Computed values

crystal & system & functional & remark & result \\
\hline
the gas-phase protolysis Ga(C2H5)3 + HCOOH → Ga(C2H5)2(HCOO) + C2H6 & - & ωB97M-V//ωB97X-D3(BJ) & - & reaction enthalpy at 298 K -165.7 kJ/mol; Gibbs energy of reaction at 100 °C and 1 bar -153.7 kJ/mol; Gibbs energy of reaction at 200 °C and 1 bar -151.0 kJ/mol; Gibbs energy of reaction at 300 °C and 1 bar -148.3 kJ/mol; Gibbs energy of reaction at 400 °C and 1 bar -145.6 kJ/mol \\
gas-phase ligand redistribution reaction Si(CH$_3$)$_3$(N(CH$_3$)$_2$) + BH$_3$ → SiH(CH$_3$)$_2$(N(CH$_3$)$_2$) + BH$_2$CH$_3$ & - & r²SCAN-D4//ωB97X-D3(BJ) & not checked against measurements & reaction enthalpy at 298 K -11.8 kJ/mol \\
gas-phase protolysis Ni(CH2CHCH2)Cp + CH3OH → Ni(CH2CHCH2)(CH3O) + CpH & - & PW6B95-D3(BJ)//ωB97X-D3(BJ) & the same calculation in ωB97M-V missed its lab check on transition metals' reaction enthalpies & reaction enthalpy at 298 K 137.4 kJ/mol \\
the gas-phase protolysis IrCl(CO)3 + CH3OH → Ir(CH3O)(CO)3 + HCl & - & ωB97M-V//ωB97X-D3(BJ) & this method missed its lab check on transition metals' reaction enthalpies & reaction enthalpy at 298 K 92.6 kJ/mol; Gibbs energy of reaction at 100 °C and 1 bar 97.8 kJ/mol; Gibbs energy of reaction at 200 °C and 1 bar 99.3 kJ/mol; Gibbs energy of reaction at 300 °C and 1 bar 100.6 kJ/mol; Gibbs energy of reaction at 400 °C and 1 bar 101.9 kJ/mol \\
gas-phase reaction Al(N(CH3)2)(CH3)2 → AlH(CH3)2 + CH3NCH2 & - & CCSD(T)//PBE0-D3(BJ) & the same calculation in ωB97M-V missed its lab check & reaction enthalpy at 298 K 186.5 kJ/mol \\
homogeneous gas-phase protolytic reaction between TaI$_5$ and N$_2$H$_4$ producing Ta(NH$_2$NH)I$_4$ and HI & - & ωB97M-V//ωB97X-D3(BJ) & this method missed its lab check on transition metals' reaction enthalpies & reaction enthalpy at 298 K -49.4 kJ/mol; Gibbs energy of reaction at 100 °C and 1 bar -47.3 kJ/mol; Gibbs energy of reaction at 200 °C and 1 bar -47.1 kJ/mol; Gibbs energy of reaction at 300 °C and 1 bar -47.1 kJ/mol; Gibbs energy of reaction at 400 °C and 1 bar -47.3 kJ/mol \\
gas-phase reaction HfCpCl3 + Si(O)(OSiH3)2 → Hf(OSiCl(OSiH3)2)CpCl2 & second reactant: a molecular model of a silanone, which is an Si=O; surface modeled: silica & ωB97M-V//ωB97X-D3(BJ) & not checked against measurements & reaction enthalpy at 298 K -295.5 kJ/mol; Gibbs energy of reaction at 100 °C and 1 bar -221.0 kJ/mol; Gibbs energy of reaction at 200 °C and 1 bar -200.1 kJ/mol; Gibbs energy of reaction at 300 °C and 1 bar -179.3 kJ/mol; Gibbs energy of reaction at 400 °C and 1 bar -158.4 kJ/mol \\
gas-phase reaction AlH3(NEtMe2) + H2O → AlH2(OH)(NEtMe2) + H2 & - & r²SCAN-D4//PBE0-D3(BJ) & not checked against measurements & reaction enthalpy at 298 K -126.4 kJ/mol \\